[r²SCAN] Sr4MgFe3O12 (Im-3m), (110) surface, ending in half a plane of O over half a plane of O and Sr2Fe2O2: work function = 5.76 eV
[r²SCAN] alpha-quartz GeO2 (P3121), Al on Ge's site next to Y on Ge's site (remark: Al_Ge–Y_Ge can rearrange into a lower defect): transition level above valence band (0/-1) = 1.79 eV, transition level above valence band (-1/-2) = 2.13 eV
[r2SCAN+rVV10] W3MoS8 (P-6m2), neutral W vacancy, site 1a at 0 0 0, W-rich: unrelaxed formation energy = 7.06 eV, change of net moment = 0.0 μB
[r²SCAN] LaMgRh (Pnma), (001) surface, ending in LaMgRh over Mg: work function = 2.81 eV
[r²SCAN] ZnCa2SbN(100) surface (P4/mmm, no. 123), terminated by half a plane of CaSb over CaZnN: outer atoms move out from slab middle (Ca) = -0.08 Å, outer atoms move out from slab middle (Sb) = 0.06 Å
[r2SCAN+rVV10 with HSE06 band edges] ZnMgSe2 (Pna21, no. 33), Li atom occupying a Zn lattice site (Li(Zn)), under the most favorable growth conditions for the defect (remark: further charges may be stable): formation energy with Fermi level at valence band top (charge +1) = 1.39 eV, formation energy with Fermi level at valence band top (charge 0) = 1.05 eV, formation energy with Fermi level at valence band top (charge -1) = 1.60 eV
[r2SCAN with HSE06 band edges] BeAg2SiS4 (I-4, no. 82), Si monovacancy (V(Si)), under the most favorable growth conditions for the defect (remark: further charges may be stable): formation energy with Fermi level at valence band top (charge +2) = 0.88 eV, formation energy with Fermi level at valence band top (charge +1) = 1.59 eV, formation energy with Fermi level at valence band top (charge 0) = 2.49 eV, formation energy with Fermi level at valence band top (charge -2) = 5.35 eV, formation energy with Fermi level at valence band top (charge -3) = 7.31 eV, formation energy with Fermi level at valence band top (charge -4) = 10.02 eV
[HSE06] barium zinc niobate (P-3m1, no. 164), Nb monovacancy (V(Nb)): transition level above valence band (0/-1) = 1.86 eV, transition level below conduction band (0/-1) = 2.49 eV, transition level above valence band (-1/-5) = 2.31 eV, transition level below conduction band (-1/-5) = 2.05 eV
[r²SCAN] LaSiP3(001) surface (P21/c, no. 14), terminated by P over Si: outer atoms move out from slab middle (P) = 0.09 Å
[r2SCAN+rVV10 with HSE06 band edges] Sn2InBi3Se8 (C2/m, no. 12), Pb atom occupying a Bi lattice site (Pb(Bi)), 4i site, fractional coordinates 0.35, 0, 0.14, growth regime where this defect forms most readily: formation energy with Fermi level in mid gap = 0.31 eV
[HSE06] DyAsTe(001) surface (Pnma, no. 62), terminated by Dy over Te, from the bulk band edges (remark: 4f levels left out): ionization energy = 4.53 eV
[r2SCAN with HSE06 band edges] Cd3O2S (Cc, no. 9), N atom occupying a S lattice site (N(S)) (remark: further charges may be stable): unpaired electrons (charge 0) = 1
[r²SCAN] HZO (Pc, no. 7), vacancy–Si complex (V(Zr)–Si(Hf)), compositionally ordered alloy (remark: the host may rearrange around Si_Hf–v_Zr(-1); Si_Hf–v_Zr(-4) may not be converged; Si_Hf–v_Zr can rearrange into a lower defect): transition level above valence band (-1/-4) = 0.83 eV
[r²SCAN] VHfGe(001) surface (P4/nmm, no. 129), terminated by Hf over Ge: outer atoms move out from slab middle (Hf) = -0.28 Å
[HSE06] Hf2N2S (Immm, no. 71), N monovacancy (V(N)): transition level above valence band (0/-1) = 3.02 eV, transition level below conduction band (0/-1) = 0.18 eV, transition level above valence band (-1/-2) = 3.15 eV, transition level below conduction band (-1/-2) = 0.05 eV
[r²SCAN] RbLi6B2O6F(031) surface (Pnma, no. 62), terminated by 2 Li over Rb: filled surface states above valence top = 1.02 eV, empty surface states below conduction bottom = 0.83 eV, tensile surface stress averaged over directions = -0.2 N/m